PBE0 gives the neutral v_O defect in 2H delafossite copper indium oxide (32-atom simulation cell) (remark: doubtful: the step to a band edge, which was taken from another method's bands, may not hold here) a computed largest energy gap near the Fermi level of 2.389 eV and a computed energy separation between the highest filled and lowest empty states of 2.389 eV. LAK gives the neutral v_Ge defect in Ge3N4 (germanium nitride) (I-43d) (28-atom simulation cell) (remark: doubtful) a computed largest energy gap near the Fermi level of 0.954 eV. PBE gives the S_As defect (site 2 of 2) in Ga5In2P5As2 (Cm) (substituted fraction x = 1/6) a computed largest energy gap near the Fermi level of 0.218 eV and a computed energy separation between the highest filled and lowest empty states of 0.000 eV. PBE+D3(BJ) gives the N_O defect (site 2 of 2) in AlCrO2Cl2 (Pmm2) (x_N = 12.5%) a computed largest energy gap near the Fermi level of 1.187 eV and a computed energy separation between the highest filled and lowest empty states of 0.000 eV. HSEsol gives the neutral N_i defect in gamma-silicon nitride (28-atom simulation cell) a computed largest energy gap near the Fermi level of 1.130 eV and a computed energy separation between the highest filled and lowest empty states of 0.000 eV. In experiments on undoped Si3N4 (c (cubic), Fd-3m), the band gap is 4.8 eV. r²SCAN gives the neutral v_Si defect (site 1 of 2) in ZrSi5N8 (I-4) (28-atom simulation cell) a computed largest energy gap near the Fermi level of 1.065 eV and a computed energy separation between the highest filled and lowest empty states of 0.600 eV. r²SCAN gives the neutral v_Sn defect (site 1 of 2) in Sn2GeSiO8 (P2) (48-atom simulation cell) a computed largest energy gap near the Fermi level of 2.025 eV and a computed energy separation between the highest filled and lowest empty states of 0.000 eV. HSE06@PBE gives SrSO3 (strontium sulfite) (P21/m) a computed largest energy gap near the Fermi level of 5.925 eV and a computed energy separation between the highest filled and lowest empty states of 5.925 eV. r²SCAN gives a neutral H interstitial in 2H-SiC (P63mc) (48-atom cell) a computed largest energy gap near the Fermi level of 2.274 eV and a computed energy separation between the highest filled and lowest empty states of 0.000 eV. Experiment gives undoped SiC (2H, P63mc) a band gap of 3.3 eV. PBE gives the Te_As defect in Al4P3As (R3m) (substituted fraction x = 1/4) a computed largest energy gap near the Fermi level of 1.210 eV and a computed energy separation between the highest filled and lowest empty states of 0.000 eV. LDA gives the neutral v_Ge defect in Sc2Ge2Te5 (P-3m1) (36-atom simulation cell) a computed largest energy gap near the Fermi level of 0.694 eV and a computed energy separation between the highest filled and lowest empty states of 0.000 eV. PBE0@PBE gives Ga8Se5S3 (Cm) a computed largest energy gap near the Fermi level of 2.506 eV and a computed energy separation between the highest filled and lowest empty states of 2.506 eV.